surface-chlorinated monoclinic HfO2(-111) (Cl coverage: 9.2 atoms/nm²), top Hf atom (originally bonded to 4 O and 3 Cl) carrying 1 acac (the surface has 1 Cl fewer), 1.31 nm² cell
functional: r²SCAN+rVV10
remark: includes the strain of a crowded layer
Bader charge of the Hf atom: 2.60 e
total Bader charge of the ligands: -0.55 e
outward displacement of the Hf atom: 3.72 Å
length of the Hf atom's shortest bond to the surface: 2.47 Å
number of the Hf atom's remaining bonds to the surface: 3

HfF4(100) surface, top Hf atom (originally bonded to 6 F) carrying 1 CO, 1.52 nm² cell
functional: r²SCAN+rVV10
Bader charge of the Hf atom: 2.90 e
total Bader charge of the ligands: 0.07 e
outward displacement of the Hf atom: 0.01 Å
length of the Hf atom's shortest bond to the surface: 2.04 Å
number of the Hf atom's remaining bonds to the surface: 5

HfF4 in amorphous form, top Hf atom (originally bonded to 6 F) carrying 4 CH3 (the surface has 4 F fewer), 1.39 nm² cell
functional: r²SCAN+rVV10
remark: one site of one small amorphous model
Bader charge of the Hf atom: 2.44 e
total Bader charge of the ligands: -2.07 e
outward displacement of the Hf atom: 0.43 Å
length of the Hf atom's shortest bond to the surface: 2.19 Å
number of the Hf atom's remaining bonds to the surface: 2